Simulation summary

Formula; Space group; Theory; Result
La8Rh2IrPt; #10; r2SCAN; "La 5d electron count per atom (filled states) 2.0; mean energy of the filled lanthanum 5d states measured from the Fermi level -1.97 eV; La 4f electron count per atom (filled states) 0.2; mean energy of the filled lanthanum 4f states measured from the Fermi level -2.32 eV; Rh 4d electron count per atom (filled states) 8.3; mean energy of the filled rhodium 4d states measured from the Fermi level -2.92 eV"
CaRhAl5; P4/mmm; r2SCAN; "Rh 4d electron count per atom (filled states) 8.5; mean energy of the filled rhodium 4d states measured from the Fermi level -3.36 eV; Al 3p electron count per atom (filled states) 2.2; mean energy of the filled aluminum 3p states measured from the Fermi level -3.09 eV"
Na2SrCeO4; P2/m; r2SCAN; "Ce 5d electron count per atom (filled states) 1.5; Ce 5d-band center vs. VBM (occupied states) -1.96 eV; Ce 4f electron count per atom (filled states) 0.9; Ce 4f-band center vs. VBM (occupied states) -0.77 eV; O 2p electron count per atom (filled states) 5.0; O 2p-band center vs. VBM (occupied states) -1.20 eV"
Cs2FeTe2; #72; r2SCAN+rVV10; "Cs 5p electron count per atom (filled states) 6.0; Cs 5p-band center vs. VBM (occupied states) -9.22 eV; Fe 3d electron count per atom (filled states) 6.5; Fe 3d-band center vs. VBM (occupied states) -2.96 eV; Te 5s electron count per atom (filled states) 1.8; Te 5s-band center vs. VBM (occupied states) -10.69 eV"
C6H15N3O7; #4; r2SCAN+rVV10; "N 2p electron count per atom (filled states) 3.2; N 2p-band center vs. VBM (occupied states) -7.01 eV"
YNi2As2; #139; r2SCAN; "Y 4d electron count per atom (filled states) 2.2; mean energy of the filled yttrium 4d states measured from the Fermi level -3.28 eV; Ni 3d electron count per atom (filled states) 8.9; mean energy of the filled nickel 3d states measured from the Fermi level -2.25 eV; As 4s electron count per atom (filled states) 1.6; mean energy of the filled arsenic 4s states measured from the Fermi level -12.58 eV"
Nb4InC2P; #187; r2SCAN; "C 2p electron count per atom (filled states) 3.2; mean energy of the filled carbon 2p states measured from the Fermi level -4.73 eV; P 3p electron count per atom (filled states) 3.6; mean energy of the filled phosphorus 3p states measured from the Fermi level -4.28 eV"
YNiPdSi2; #119; r2SCAN; "Y 4d electron count per atom (filled states) 2.2; mean energy of the filled yttrium 4d states measured from the Fermi level -2.74 eV; Ni 3d electron count per atom (filled states) 8.9; mean energy of the filled nickel 3d states measured from the Fermi level -2.03 eV; Pd 4d electron count per atom (filled states) 9.2; mean energy of the filled palladium 4d states measured from the Fermi level -4.32 eV"
YIrAl4Si2; #123; r2SCAN; "Y 4d electron count per atom (filled states) 2.1; mean energy of the filled yttrium 4d states measured from the Fermi level -3.22 eV; Ir 5d electron count per atom (filled states) 8.3; mean energy of the filled iridium 5d states measured from the Fermi level -3.81 eV; Al 3p electron count per atom (filled states) 2.0; mean energy of the filled aluminum 3p states measured from the Fermi level -4.53 eV"
Ag2CuP2O7; C2/c; r2SCAN+U; "Ag 4d electron count per atom (filled states) 9.9; Ag 4d-band center vs. VBM (occupied states) -1.57 eV; Cu 3d electron count per atom (filled states) 9.2; Cu 3d-band center vs. VBM (occupied states) -4.20 eV; P 3p electron count per atom (filled states) 1.1; P 3p-band center vs. VBM (occupied states) -6.47 eV"
La3Ga11; #71; r2SCAN; "La 5d electron count per atom (filled states) 2.2; mean energy of the filled lanthanum 5d states measured from the Fermi level -2.72 eV; La 4f electron count per atom (filled states) 0.2; mean energy of the filled lanthanum 4f states measured from the Fermi level -1.63 eV; Ga 4s electron count per atom (filled states) 1.1; mean energy of the filled gallium 4s states measured from the Fermi level -6.46 eV"
SrYAu2Ga2; P-3m1; r2SCAN; "Y 4d electron count per atom (filled states) 2.2; mean energy of the filled yttrium 4d states measured from the Fermi level -2.80 eV; Au 5d electron count per atom (filled states) 9.6; mean energy of the filled gold 5d states measured from the Fermi level -4.89 eV; Ga 4s electron count per atom (filled states) 1.4; mean energy of the filled gallium 4s states measured from the Fermi level -6.28 eV"